First-principles data

[DFT-HSE06] GeIr2PY (I4mm): formation enthalpy = -1.0 eV/atom
[HISS] Cr2VNb2N5 (P1), Cm order: largest atomic spin magnetic moment = 2.616 μ_B
[DFT-r2SCAN] sinoite (N2OSi2), shear strain of +3.6% between the [100] and [010] directions: electron effective mass m* = 0.46 m_e
[PET-MAD-S 1.6 (machine-learned potential)] C4V4Zr (I4/m): softest optical mode frequency at q = 0 (negative if unstable) = 132.0 cm-1
[revTPSS] AuScSn (P6_3/mmc) (remark: doubtful: it includes the strain energy of another functional's geometry): ΔE (vs. P-62m phase) = 14.04 meV per atom
[BEEF-vdW] MoP2 (Cmc21), at 3 GPa: V/N = 15 Å³/atom
[DFT-PBEsol] Ba3HfMn2O9 (P-3m1): total magnetic moment per atom = 0.0 μ_B/atom
[DFT-r2SCAN] GeKO (I4/mmm): formation enthalpy = -1.0 eV/atom